Relaxed structures from a DFT study of these cases:
- an O vacancy with added N near the interface of SiO2 on Si(001) (model 3)
- an O vacancy near the interface of SiO2 on Si(001) (model 3)

They can include metastable forms and reference structures, such as a clean host or a free molecule. Learned potentials proposed many of the starting structures, and made any amorphous part.

A periodic cell (H6NO68Si133, charge -1), relaxed in r2SCAN:
208
Lattice="10.8886 0 0 0 10.8886 0 0.5359 0.1607 30.0152" pbc="T T T"
O 8.318 2.694 0.246
O 2.812 8.18 0.158
Si 4.398 4.094 0.638
Si 1.658 7.087 0.609
Si 3.931 9.304 0.628
Si 1.282 1.273 0.717
Si 9.141 9.087 0.745
Si 7.247 1.551 0.772
Si 9.433 3.76 0.839
Si 7.45 7.367 0.767
Si 2.817 5.397 1.852
Si 5.576 8.198 1.944
Si 2.829 0.025 1.97
Si 8.321 5.508 1.968
Si 0.09 8.195 1.97
Si 5.676 2.76 2.059
Si 8.297 10.833 2.096
Si 0.04 2.601 2.182
Si 4.225 1.377 3.33
Si 1.484 4.075 3.324
Si 4.218 6.752 3.265
Si 1.453 9.558 3.348
Si 6.981 4.155 3.402
Si 9.712 6.78 3.378
Si 6.838 9.556 3.41
Si 9.624 1.253 3.524
Si 2.849 8.144 4.638
Si 2.853 2.729 4.695
Si 0.159 5.423 4.738
Si 5.555 5.46 4.725
Si 8.277 8.158 4.692
Si 5.529 0.032 4.766
Si 8.288 2.729 4.764
Si 0.141 10.836 4.82
Si 1.499 1.368 6.093
Si 6.909 1.385 6.114
Si 4.204 4.086 6.079
Si 9.677 4.068 6.102
Si 1.515 6.806 6.068
Si 6.926 6.816 6.083
Si 4.17 9.51 6.064
Si 9.626 9.486 6.115
Si 8.293 5.436 7.431
Si 11.014 8.136 7.441
Si 5.556 8.179 7.437
Si 2.833 10.877 7.442
Si 0.135 2.71 7.468
Si 5.556 2.74 7.46
Si 2.857 5.45 7.451
Si 8.28 10.891 7.455
Si 4.191 1.365 8.789
Si 9.646 1.355 8.831
Si 1.499 4.075 8.812
Si 6.936 4.091 8.813
Si 4.216 6.815 8.821
Si 9.659 6.778 8.799
Si 1.466 9.518 8.802
Si 6.903 9.544 8.812
Si 8.278 8.146 10.123
Si 2.863 2.721 10.174
Si 8.281 2.727 10.191
Si 11.017 5.418 10.162
Si 5.587 5.452 10.177
Si 2.839 8.18 10.171
Si 5.536 10.924 10.16
Si 11.009 10.871 10.178
Si 1.507 1.347 11.523
Si 6.865 1.397 11.544
Si 4.236 4.086 11.54
Si 1.499 6.771 11.512
Si 6.949 6.812 11.54
Si 9.614 9.493 11.492
Si 4.181 9.579 11.531
Si 9.662 4.083 11.55
Si 10.961 8.089 12.821
Si 5.568 8.216 12.831
Si 8.198 10.839 12.804
Si 11.045 2.702 12.864
Si 8.307 5.449 12.926
Si 2.9 5.451 12.893
Si 5.555 2.774 12.989
Si 2.841 10.919 12.956
Si 9.578 1.307 14.067
Si 1.424 9.427 14.138
Si 1.551 4.053 14.224
Si 4.268 6.88 14.223
Si 9.664 6.797 14.312
Si 6.884 9.526 14.262
Si 4.2 1.406 14.384
Si 6.947 4.164 14.358
Si 10.868 10.749 15.386
Si 8.36 2.672 15.534
Si 2.814 8.18 15.537
Si 11.089 5.394 15.579
Si 8.267 8.183 15.624
Si 5.762 5.774 15.682
Si 5.566 10.895 15.685
Si 3.044 2.981 15.75
O 1.034 0.91 16.075
Si 10.088 3.66 16.782
Si 7.246 1.15 16.938
Si 4.202 4.634 16.884
Si 1.769 6.563 16.893
Si 4.007 9.623 16.915
Si 9.389 9.754 16.9
Si 0.805 2.021 17.234
O 2.324 2.61 17.234
Si 6.89 7.19 17.243
O 2.962 5.575 17.415
O 8.339 10.91 17.427
H 3.055 10.586 17.542
O 4.961 3.945 18.143
H 9.666 4.054 18.138
O 6.761 2.011 18.235
O 1.022 7.189 18.194
O 9.977 9.005 18.234
O 11.19 1.219 18.547
Si 5.341 8.51 18.455
Si 6.28 3.411 18.897
O 7.493 4.491 18.896
O 9.495 6.456 18.953
Si 10.574 7.669 18.953
Si 7.899 6.067 19.14
O 5.923 9.899 19.206
N 4.893 7.334 19.51
Si 10.913 1.235 20.137
O 5.834 3.112 20.405
O 11.018 8.115 20.445
O 9.323 1.182 20.501
O 0.666 2.602 20.68
Si 5.623 10.385 20.725
O 0.685 10.766 20.745
O 4.633 0.781 20.815
O 7.705 6.31 20.751
O 3.25 2.964 21.047
Si 4.618 7.614 21.106
Si 4.709 2.331 21.259
O 1.587 4.975 21.41
Si 10.914 9.426 21.384
O 7.02 10.912 21.351
Si 8.573 0.249 21.61
Si 1.773 3.357 21.576
O 3.069 7.279 21.561
O 4.951 9.177 21.56
O 9.334 9.708 21.635
O 5.524 6.696 22.135
Si 7.013 6.113 22.205
Si 2.346 6.079 22.328
O 7.014 4.545 22.674
O 5.212 2.524 22.793
O 0.756 9.152 22.79
O 8.738 0.953 23.056
O 1.488 2.84 23.082
O 3.452 5.201 23.133
O 7.81 6.943 23.362
O 1.341 6.676 23.452
Si 6.215 3.496 23.616
H 1.962 3.247 23.814
Si 0.695 8.058 23.969
O 10.072 7.752 24.386
Si 8.087 1.189 24.503
O 7.205 2.545 24.477
O 5.351 4.356 24.689
Si 3.925 5.1 24.656
Si 8.617 7.199 24.727
O 7.191 10.778 24.93
O 2.764 4.179 25.339
O 1.448 8.648 25.259
O 4.029 6.551 25.352
O 9.318 1.409 25.536
O 8.73 5.787 25.54
O 7.946 8.33 25.692
O 5.433 8.812 25.735
Si 6.884 9.529 25.923
H 2.885 10.616 25.942
O 0.76 2.664 26.169
Si 4.543 7.638 26.431
Si 2.182 9.436 26.454
Si 10.157 2.209 26.648
Si 2.038 3.541 26.623
O 9.364 3.584 27.009
Si 8.97 5.162 27.008
O 3.262 8.382 27.094
O 3.11 2.586 27.363
O 5.285 4.127 27.435
O 6.931 10.156 27.43
O 5.41 6.811 27.54
O 1.629 4.756 27.601
O 1.098 9.932 27.56
O 5.376 1.422 27.743
O 10.178 6.006 27.72
O 10.357 1.168 27.886
O 7.605 5.325 27.853
Si 4.567 2.792 28.024
Si 6.02 5.421 28.106
Si 6.154 0.206 28.49
Si 0.58 5.505 28.568
Si 11.029 10.745 28.575
O 9.918 9.724 29.184
O 1.377 6.708 29.297
H 7.696 7.292 29.349
O 5.095 10.172 29.304
O 7.211 0.905 29.488
O 4.42 3.08 29.615
O 10.922 4.427 29.633
H 2.336 2.381 29.742
O 5.756 5.339 29.714
O 0.961 0.316 29.889

A periodic cell (H6NO68Si133, net moment 1 μB), relaxed in r2SCAN:
208
Lattice="10.8886 0 0 0 10.8886 0 0.5359 0.1607 30.0152" pbc="T T T"
O 8.331 2.708 0.244
O 2.826 8.189 0.159
Si 4.381 4.108 0.643
Si 1.67 7.103 0.619
Si 3.942 9.311 0.637
Si 1.297 1.258 0.713
Si 9.145 9.091 0.739
Si 7.253 1.572 0.77
Si 9.451 3.768 0.836
Si 7.458 7.371 0.765
Si 2.814 5.407 1.861
Si 5.586 8.199 1.943
Si 2.843 0.026 1.979
Si 5.673 2.768 2.05
Si 8.333 5.512 1.962
Si 0.095 8.205 1.97
Si 8.3 10.84 2.083
Si 0.056 2.6 2.171
Si 4.239 1.377 3.331
Si 1.49 4.073 3.323
Si 4.227 6.753 3.261
Si 1.462 9.559 3.348
Si 6.988 4.156 3.389
Si 9.722 6.781 3.373
Si 6.849 9.558 3.403
Si 9.635 1.252 3.509
Si 2.857 8.139 4.634
Si 2.861 2.727 4.689
Si 8.296 2.724 4.747
Si 0.164 5.419 4.734
Si 5.562 5.455 4.713
Si 8.286 8.158 4.681
Si 5.541 0.027 4.764
Si 0.146 10.835 4.81
Si 1.506 1.362 6.081
Si 6.924 1.379 6.105
Si 4.215 4.081 6.069
Si 9.681 4.059 6.09
Si 1.525 6.798 6.061
Si 6.934 6.81 6.063
Si 4.183 9.499 6.058
Si 9.636 9.481 6.104
Si 5.565 2.731 7.445
Si 2.867 5.439 7.441
Si 8.293 5.428 7.407
Si 0.133 8.128 7.427
Si 5.569 8.16 7.427
Si 2.839 10.865 7.423
Si 8.291 10.881 7.445
Si 0.141 2.699 7.454
Si 4.2 1.347 8.764
Si 9.658 1.341 8.821
Si 1.508 4.059 8.794
Si 6.943 4.084 8.794
Si 4.229 6.795 8.814
Si 9.658 6.767 8.771
Si 1.479 9.505 8.786
Si 6.92 9.522 8.796
Si 11.012 5.407 10.123
Si 8.296 8.131 10.117
Si 5.54 10.894 10.127
Si 2.869 2.691 10.151
Si 8.285 2.72 10.165
Si 5.593 5.424 10.175
Si 2.852 8.166 10.154
Si 11.026 10.855 10.167
Si 1.525 1.323 11.517
Si 6.867 1.37 11.491
Si 4.239 4.033 11.526
Si 9.675 4.07 11.518
Si 1.493 6.752 11.465
Si 6.954 6.8 11.523
Si 9.648 9.471 11.487
Si 4.191 9.564 11.519
Si 8.214 10.84 12.749
Si 11.055 2.688 12.834
Si 2.862 5.404 12.826
Si 11.018 8.08 12.825
Si 5.57 8.199 12.823
Si 8.32 5.433 12.889
Si 5.541 2.678 12.969
Si 2.858 10.894 12.963
Si 9.597 1.289 14.026
Si 4.202 6.832 14.131
Si 1.555 4.02 14.21
Si 1.481 9.408 14.189
Si 6.902 9.552 14.213
Si 6.965 4.072 14.251
Si 9.703 6.766 14.268
Si 4.198 1.331 14.448
Si 10.883 10.752 15.364
Si 8.375 2.649 15.485
Si 5.673 5.619 15.475
Si 8.343 8.236 15.517
Si 11.098 5.366 15.563
Si 2.875 8.121 15.594
Si 3.013 2.935 15.771
Si 5.606 10.817 15.764
O 1.024 0.91 16.1
Si 6.665 7.272 16.711
Si 10.054 3.667 16.767
Si 7.27 1.18 16.934
Si 4.173 4.603 16.862
Si 1.751 6.529 16.905
Si 9.397 9.795 16.886
Si 4.303 9.283 17.067
Si 0.76 2.028 17.245
O 2.281 2.615 17.266
O 8.349 10.933 17.449
O 2.992 5.595 17.454
H 3.385 10.194 17.839
O 4.97 4.005 18.146
H 9.586 4.085 18.105
O 6.827 2.109 18.211
O 0.963 7.114 18.213
O 10.042 9.066 18.196
O 11.109 1.235 18.549
N 6.698 7.221 18.473
Si 6.305 3.49 18.881
O 7.444 4.657 18.889
O 9.334 6.593 18.856
Si 10.527 7.7 18.922
Si 5.442 8.319 18.979
Si 7.819 6.19 19.309
O 6.034 9.802 19.476
Si 10.88 1.261 20.144
O 5.871 3.175 20.395
O 10.94 8.119 20.434
O 9.3 1.247 20.564
O 0.689 2.613 20.657
O 0.634 10.771 20.725
O 4.643 0.851 20.79
O 7.822 6.32 20.922
Si 5.639 10.479 20.902
O 3.273 3.041 20.987
Si 4.724 2.408 21.234
Si 4.624 7.787 21.165
O 1.596 5.003 21.389
O 3.094 7.271 21.385
Si 10.851 9.44 21.369
Si 1.79 3.382 21.546
O 6.997 0.158 21.553
O 9.273 9.741 21.625
Si 8.584 0.318 21.698
O 4.892 9.302 21.758
O 5.546 6.75 22.012
Si 2.377 6.112 22.273
Si 7.012 6.147 22.312
O 5.195 2.559 22.777
O 6.962 4.588 22.751
O 0.705 9.184 22.77
O 1.538 2.851 23.047
O 8.839 0.981 23.144
O 3.508 5.285 23.093
O 1.414 6.761 23.389
O 7.675 7.008 23.506
Si 6.177 3.494 23.66
H 1.955 3.285 23.799
Si 0.679 8.083 23.946
O 10.062 7.684 24.306
O 7.183 2.537 24.482
Si 8.101 1.204 24.558
Si 3.892 5.133 24.648
O 5.281 4.322 24.725
Si 8.617 7.222 24.8
O 7.208 10.778 24.931
O 2.679 4.249 25.278
O 4.04 6.579 25.337
O 1.393 8.668 25.254
O 9.282 1.438 25.632
O 8.733 5.803 25.586
O 5.489 8.795 25.724
O 8.035 8.386 25.772
H 2.852 10.637 25.875
Si 6.916 9.547 25.954
O 0.738 2.699 26.173
Si 4.556 7.66 26.428
Si 2.167 9.465 26.428
Si 2.016 3.589 26.599
Si 10.156 2.242 26.714
O 3.269 8.426 27.048
O 9.365 3.616 27.075
Si 8.972 5.191 27.064
O 3.124 2.648 27.298
O 5.309 4.152 27.441
O 6.924 10.194 27.442
O 5.394 6.83 27.549
O 1.106 9.964 27.549
O 1.626 4.801 27.583
O 5.35 1.445 27.748
O 10.178 6.047 27.757
O 10.393 1.204 27.942
O 7.602 5.369 27.891
Si 4.559 2.828 28.014
Si 6.015 5.449 28.131
Si 6.141 0.24 28.503
Si 0.591 5.532 28.581
Si 11.042 10.749 28.594
O 9.922 9.721 29.174
O 1.397 6.73 29.3
H 7.698 7.308 29.348
O 5.096 10.194 29.314
O 7.208 0.945 29.48
O 4.381 3.12 29.6
O 10.948 4.436 29.633
H 2.331 2.333 29.698
O 5.739 5.365 29.732
O 0.975 0.272 29.923

A periodic cell (H6NO68Si133, charge +1), relaxed in r2SCAN:
208
Lattice="10.8886 0 0 0 10.8886 0 0.5359 0.1607 30.0152" pbc="T T T"
O 8.323 2.714 0.245
O 2.819 8.195 0.16
Si 4.372 4.104 0.639
Si 1.664 7.108 0.618
Si 3.936 9.316 0.635
Si 1.289 1.262 0.71
Si 9.137 9.09 0.74
Si 7.249 1.575 0.769
Si 9.444 3.773 0.838
Si 7.448 7.375 0.765
Si 2.808 5.41 1.857
Si 5.578 8.205 1.943
Si 2.837 0.033 1.976
Si 5.665 2.769 2.049
Si 8.323 5.517 1.962
Si 0.087 8.208 1.97
Si 8.296 10.844 2.081
Si 0.05 2.605 2.17
Si 4.229 1.384 3.331
Si 1.482 4.081 3.32
Si 4.217 6.759 3.257
Si 1.454 9.567 3.345
Si 6.977 4.164 3.387
Si 9.711 6.788 3.373
Si 6.841 9.567 3.399
Si 9.627 1.259 3.506
Si 2.849 8.147 4.628
Si 2.852 2.736 4.686
Si 8.287 2.733 4.742
Si 0.155 5.427 4.731
Si 5.552 5.466 4.711
Si 8.275 8.168 4.679
Si 5.533 0.035 4.761
Si 0.138 10.844 4.809
Si 1.496 1.373 6.079
Si 6.915 1.39 6.099
Si 4.205 4.093 6.065
Si 9.671 4.069 6.085
Si 1.515 6.809 6.055
Si 6.92 6.824 6.063
Si 4.174 9.507 6.051
Si 9.625 9.492 6.1
Si 5.556 2.744 7.439
Si 8.283 5.442 7.4
Si 2.855 5.451 7.436
Si 11.012 8.14 7.421
Si 5.555 8.175 7.431
Si 2.833 10.874 7.415
Si 8.283 10.896 7.441
Si 11.019 2.711 7.452
Si 4.191 1.359 8.753
Si 9.647 1.356 8.819
Si 1.497 4.074 8.792
Si 6.934 4.1 8.786
Si 4.209 6.808 8.816
Si 9.649 6.779 8.763
Si 1.469 9.52 8.777
Si 6.911 9.543 8.795
Si 2.86 2.7 10.14
Si 10.998 5.42 10.121
Si 8.291 8.148 10.106
Si 5.534 10.922 10.126
Si 8.277 2.743 10.161
Si 5.582 5.438 10.165
Si 2.825 8.179 10.156
Si 11.024 10.872 10.158
Si 1.513 1.343 11.514
Si 6.863 1.404 11.495
Si 4.232 4.039 11.511
Si 9.669 4.083 11.524
Si 1.462 6.764 11.477
Si 6.949 6.815 11.505
Si 9.65 9.484 11.474
Si 4.177 9.584 11.497
Si 8.239 10.877 12.723
Si 11.05 2.706 12.846
Si 2.842 5.394 12.804
Si 5.561 8.219 12.787
Si 8.308 5.456 12.885
Si 10.98 8.089 12.85
Si 2.849 10.91 12.947
Si 5.538 2.72 12.982
Si 9.598 1.308 14.046
Si 4.188 6.834 14.067
Si 6.902 9.596 14.143
Si 1.542 4.044 14.227
Si 1.467 9.432 14.174
Si 6.966 4.125 14.277
Si 9.641 6.783 14.31
Si 4.172 1.365 14.429
Si 10.881 10.755 15.381
Si 8.381 2.687 15.502
Si 5.628 5.678 15.491
Si 2.855 8.089 15.53
Si 8.254 8.295 15.544
Si 11.079 5.391 15.586
Si 5.657 10.894 15.685
Si 3.007 2.948 15.785
O 1.043 0.886 16.124
Si 10.08 3.663 16.79
Si 6.557 7.357 16.816
Si 4.544 9.115 16.808
Si 7.293 1.204 16.942
Si 4.168 4.613 16.876
Si 1.759 6.539 16.916
Si 9.387 9.8 16.908
Si 0.777 2.011 17.262
O 2.296 2.604 17.283
O 2.986 5.598 17.476
O 8.358 10.957 17.469
H 3.868 9.669 18.033
O 5.011 4.054 18.148
H 9.632 4.053 18.14
O 6.792 2.087 18.224
O 1.013 7.184 18.214
O 9.996 9.037 18.216
N 6.818 7.161 18.546
O 11.118 1.215 18.557
Si 6.316 3.482 18.897
O 7.506 4.598 18.911
O 9.43 6.528 18.896
Si 10.562 7.704 18.947
Si 5.59 8.23 19.061
Si 7.931 6.104 19.361
O 6.063 9.758 19.435
Si 10.886 1.254 20.155
O 5.861 3.181 20.402
O 10.975 8.131 20.45
O 9.305 1.232 20.562
O 0.685 2.616 20.649
O 4.667 0.836 20.729
O 0.652 10.777 20.747
Si 5.656 10.467 20.863
O 3.268 3.003 20.993
O 7.899 6.244 20.967
Si 4.725 2.385 21.232
Si 4.622 7.755 21.186
O 1.609 4.989 21.381
O 3.102 7.247 21.367
Si 10.875 9.445 21.398
O 7.012 0.116 21.516
Si 1.789 3.367 21.552
O 9.294 9.734 21.641
Si 8.595 0.306 21.702
O 4.892 9.284 21.703
O 5.586 6.719 21.952
Si 2.378 6.094 22.276
Si 7.037 6.098 22.332
O 5.203 2.501 22.771
O 6.942 4.547 22.767
O 0.727 9.185 22.797
O 1.527 2.843 23.049
O 8.818 0.984 23.139
O 3.524 5.288 23.088
O 1.418 6.756 23.377
O 7.644 6.982 23.53
Si 6.159 3.449 23.678
H 1.923 3.277 23.814
Si 0.67 8.065 23.959
O 10.043 7.659 24.263
O 7.168 2.508 24.506
Si 8.101 1.185 24.571
O 5.248 4.271 24.726
Si 3.882 5.118 24.654
Si 8.614 7.202 24.81
O 7.221 10.749 24.927
O 2.646 4.258 25.267
O 4.058 6.564 25.333
O 1.359 8.617 25.289
O 9.29 1.424 25.629
O 8.739 5.782 25.586
O 5.498 8.779 25.721
O 8.046 8.369 25.784
H 2.827 10.602 25.843
Si 6.923 9.53 25.964
O 0.735 2.694 26.176
Si 4.563 7.648 26.431
Si 2.156 9.441 26.435
Si 2.011 3.586 26.601
Si 10.157 2.231 26.719
O 3.273 8.411 27.044
O 9.36 3.6 27.08
Si 8.976 5.177 27.07
O 3.135 2.649 27.276
O 5.319 4.148 27.439
O 6.925 10.187 27.445
O 1.632 4.792 27.594
O 5.4 6.824 27.553
O 1.114 9.956 27.563
O 5.353 1.442 27.744
O 10.185 6.038 27.749
O 10.394 1.193 27.944
O 7.609 5.368 27.897
Si 4.563 2.825 28.007
Si 6.022 5.443 28.136
Si 6.14 0.238 28.503
Si 0.594 5.531 28.584
Si 11.042 10.739 28.602
O 9.919 9.713 29.175
O 1.395 6.734 29.298
H 7.688 7.311 29.348
O 5.092 10.194 29.312
O 7.206 0.944 29.48
O 4.373 3.12 29.592
O 10.944 4.442 29.639
H 2.315 2.333 29.687
O 5.74 5.359 29.736
O 0.965 0.267 29.934

A periodic cell (H6NO68Si133, charge +1), relaxed in r2SCAN:
208
Lattice="10.8886 0 0 0 10.8886 0 0.5359 0.1607 30.0152" pbc="T T T"
O 8.322 2.714 0.242
O 2.816 8.194 0.16
Si 1.662 7.107 0.62
Si 3.927 9.319 0.642
Si 1.292 1.258 0.725
Si 4.383 4.111 0.668
Si 9.134 9.089 0.745
Si 7.248 1.579 0.775
Si 9.446 3.767 0.839
Si 7.45 7.37 0.761
Si 2.807 5.412 1.862
Si 5.579 8.203 1.934
Si 2.837 0.03 1.989
Si 8.329 5.514 1.959
Si 0.088 8.208 1.969
Si 5.676 2.77 2.065
Si 8.295 10.843 2.082
Si 0.048 2.599 2.174
Si 4.236 1.379 3.334
Si 1.484 4.074 3.317
Si 4.221 6.758 3.254
Si 1.456 9.56 3.348
Si 6.99 4.162 3.391
Si 9.718 6.783 3.368
Si 6.843 9.56 3.394
Si 9.628 1.252 3.508
Si 2.854 8.141 4.626
Si 2.857 2.731 4.682
Si 8.294 2.727 4.743
Si 0.161 5.421 4.725
Si 5.557 5.462 4.704
Si 8.281 8.162 4.669
Si 5.539 0.028 4.757
Si 0.141 10.837 4.806
Si 1.521 6.8 6.049
Si 6.929 6.816 6.049
Si 4.183 9.499 6.043
Si 1.502 1.365 6.069
Si 6.921 1.381 6.095
Si 4.211 4.085 6.056
Si 9.681 4.063 6.079
Si 9.63 9.483 6.092
Si 0.14 2.703 7.439
Si 5.562 2.735 7.429
Si 2.864 5.443 7.426
Si 8.289 5.434 7.385
Si 11.018 8.13 7.41
Si 5.567 8.164 7.414
Si 2.84 10.865 7.399
Si 8.289 10.885 7.431
Si 4.198 1.345 8.738
Si 9.653 6.768 8.749
Si 9.656 1.346 8.801
Si 1.506 4.063 8.777
Si 6.941 4.094 8.769
Si 4.225 6.8 8.796
Si 1.481 9.509 8.759
Si 6.921 9.526 8.78
Si 2.869 2.688 10.12
Si 8.284 2.733 10.135
Si 5.593 5.431 10.15
Si 11.006 5.41 10.099
Si 8.299 8.134 10.096
Si 2.844 8.169 10.132
Si 5.538 10.898 10.103
Si 11.036 10.862 10.134
Si 1.483 6.754 11.439
Si 9.67 9.472 11.449
Si 1.523 1.331 11.49
Si 6.868 1.383 11.454
Si 4.241 4.028 11.485
Si 9.673 4.074 11.494
Si 6.952 6.806 11.5
Si 4.187 9.567 11.49
Si 8.249 10.865 12.679
Si 11.054 2.694 12.808
Si 2.846 5.382 12.771
Si 11.021 8.083 12.812
Si 5.564 8.206 12.795
Si 5.543 2.687 12.934
Si 8.319 5.438 12.862
Si 2.857 10.901 12.928
Si 9.609 1.292 14.002
Si 4.186 6.796 14.063
Si 6.935 9.595 14.122
Si 1.543 4.025 14.188
Si 6.972 4.069 14.22
Si 9.688 6.777 14.249
Si 1.483 9.43 14.168
Si 4.172 1.363 14.404
Si 5.647 5.584 15.429
Si 10.874 10.752 15.357
Si 8.398 2.666 15.457
Si 11.093 5.38 15.54
Si 2.857 8.083 15.541
Si 8.313 8.253 15.471
Si 5.662 10.911 15.661
Si 2.985 2.939 15.76
O 1 0.89 16.138
Si 6.551 7.336 16.613
Si 4.756 8.96 16.622
Si 10.057 3.684 16.759
Si 4.153 4.597 16.845
Si 7.3 1.216 16.913
Si 1.744 6.525 16.901
Si 9.372 9.788 16.861
Si 0.744 2.03 17.262
O 2.268 2.611 17.262
O 8.325 10.927 17.444
O 2.992 5.606 17.455
O 4.944 3.997 18.134
H 9.56 4.109 18.084
O 6.831 2.127 18.196
O 0.945 7.113 18.201
O 10.017 9.061 18.176
N 6.69 7.276 18.428
O 11.091 1.262 18.58
Si 5.562 8.512 18.731
Si 6.285 3.5 18.865
O 7.395 4.697 18.868
O 9.306 6.602 18.866
Si 10.508 7.704 18.907
Si 7.782 6.222 19.287
O 6.025 9.785 19.602
H 4.665 7.718 19.959
Si 10.867 1.256 20.175
O 5.862 3.175 20.381
O 10.928 8.116 20.416
O 9.287 1.231 20.605
O 0.677 2.601 20.709
O 0.623 10.758 20.739
O 4.638 0.864 20.849
O 7.702 6.381 20.896
O 3.264 3.065 20.991
Si 5.631 10.508 21.006
Si 4.716 2.442 21.251
Si 10.848 9.418 21.376
O 1.555 4.989 21.476
Si 4.513 7.796 21.527
O 6.998 0.142 21.639
Si 1.784 3.362 21.593
O 2.994 7.321 21.652
O 9.272 9.72 21.653
Si 8.599 0.302 21.754
O 4.853 9.333 21.849
O 5.533 6.776 22.186
Si 2.273 6.067 22.437
Si 7.038 6.161 22.352
O 5.193 2.606 22.785
O 6.989 4.598 22.753
O 0.725 9.119 22.754
O 1.582 2.794 23.085
O 8.866 0.955 23.195
O 3.464 5.267 23.176
O 1.285 6.689 23.535
O 7.763 7.024 23.493
Si 6.197 3.511 23.677
H 2.01 3.201 23.847
Si 0.666 8.112 24.012
O 10.046 7.837 24.442
O 7.191 2.53 24.475
Si 8.094 1.188 24.595
O 5.326 4.362 24.739
Si 3.9 5.11 24.725
Si 8.62 7.252 24.852
O 7.18 10.767 24.937
O 1.479 8.746 25.228
O 2.721 4.175 25.328
O 4.01 6.568 25.392
O 8.758 5.815 25.59
O 9.252 1.419 25.686
O 5.427 8.81 25.732
O 7.947 8.361 25.817
Si 6.86 9.552 25.977
H 2.908 10.683 25.98
O 0.722 2.68 26.185
Si 4.525 7.668 26.474
Si 2.185 9.506 26.471
Si 1.994 3.563 26.641
Si 10.141 2.241 26.747
O 9.358 3.623 27.081
Si 8.959 5.195 27.077
O 3.242 8.428 27.102
O 3.075 2.625 27.38
O 5.231 4.18 27.454
O 1.071 9.98 27.542
O 6.885 10.206 27.454
O 1.588 4.815 27.563
O 5.384 6.852 27.583
O 5.344 1.471 27.749
O 10.145 6.056 27.792
O 7.565 5.354 27.86
O 10.38 1.223 27.986
Si 4.53 2.833 28.049
Si 5.987 5.453 28.145
Si 6.115 0.261 28.517
Si 0.574 5.538 28.592
Si 11.028 10.756 28.615
O 9.91 9.725 29.181
O 1.391 6.732 29.3
H 7.697 7.301 29.342
O 5.06 10.221 29.319
O 7.192 0.953 29.488
O 4.389 3.111 29.637
O 10.952 4.428 29.638
H 2.321 2.339 29.715
O 5.744 5.359 29.747
O 0.982 0.262 29.933
